Simulation summary

We ran DFT (r2SCAN) on an O atom (bonded to 3 In and 1 Zn; 3.07 Å from the defect) at an O vacancy (charge +2; the missing O was bonded to 3 In; nearest metals In at 2.1 Å, In at 2.5 Å, In at 2.8 Å, Zn at 3.0 Å and Zn at 3.3 Å) in a-InZnO (In:Zn = 2:1) (remark: not checked against measurements; a learned potential made the glass; includes a lasting rearrangement of the glass; without the cell's charged background, about 0.2 eV higher per unit of positive charge; with the core hole its sign may differ) and found that its initial-state O 1s core-level binding energy shift relative to the O average in the defect-free film is -0.05 eV and its O 1s binding energy shift without final-state effects, relative to the same atom in the absence of the defect is 0.23 eV. We ran DFT (r2SCAN) on an O atom (bonded to 3 In and 1 Zn; to 4 In without the defect; 2.57 Å from the defect) at interstitial H (charge -1; as H on metal; nearest metals In at 1.8 Å, In at 2.3 Å, In at 2.5 Å, In at 3.1 Å and In at 3.1 Å) in a-InZnO (In:Zn = 5:1) (remark: not checked against measurements; a learned potential made the glass; usually not the lowest form at this charge; includes a lasting rearrangement of the glass; without the cell's charged background, about 0.2 eV higher per unit of positive charge; with the core hole its sign may differ) and found that its initial-state O 1s core-level binding energy shift relative to the O average in the defect-free film is -0.18 eV and its O 1s binding energy shift without final-state effects, relative to the same atom in the absence of the defect is -0.27 eV.